amorphous GeSe2, one Xe atom, at one cell's bottleneck, centred 2.5 Å from the nearest atom of the undisturbed glass, closest contact Xe to Se 3.16 Å by PBE0-D3(BJ) on r2SCAN+rVV10 geometries (remark: not checked against measurements; a learned potential made the glass; the top is approximate, as no saddle converged) -> E_a for permeation (highest transition state on the easiest route through the glass vs. the free gas) 1.07 eV, diffusion activation energy E_D (maximum along the most favourable pathway through the glass, measured from the most stable site) 1.46 eV
amorphous Hf2Si2O5N2, one H2O molecule, at one cell's bottleneck, centred 1.18 Å from the nearest atom of the undisturbed glass, closest contact H to O 1.79 Å by r2SCAN+rVV10 (remark: not checked against measurements; a learned potential made the glass; bonds of the glass change; for the intact gas, which may also react with the glass; the gas reacts beyond the saddle) -> E_a for permeation (highest transition state on the easiest route through the glass vs. the free gas) 2.13 eV, diffusion activation energy E_D (maximum along the most favourable pathway through the glass, measured from the most stable site) 3.03 eV, zero-point vibrational energy correction to the permeation barrier height 0.13 eV